First-principles data

formula  space group  functional  formation energy from the elements [eV/atom]
potassium aluminum sulfate  P-3, No. 147  r²SCAN  -2.1
Li3Cu3N2  R32, No. 155  r²SCAN  -0.3